Simulation summary

PBEsol ΔSCF on r2SCAN geometries run on zincite (ZnO), (Na_{Zn}–Hᵢ) defect complex, charge 0, atom: O with 3 Zn at 1.92 Å and 1 Na at 2.18 Å, 2.2 Å from the defect (remark: such values missed their lab check) finished: O 1s XPS chemical shift relative to the defect-free host = -0.68 eV